Computed values

r²SCAN gives Ni12Sn3Te2 in No. 107 (wavelength: 633, thickness: 10) a smallest principal plasma frequency ħω_p of 1.16 eV, a principal plasma energy ratio ħω_p,mid/ħω_p,max of 1, an optical reflectivity at a wavelength of 633 nm of 66 %, a LSPR quality factor −ε′/ε″ (λ = 633 nm) of 0.63, a lightness L* of 82 and an a* (redness/greenness) of -1.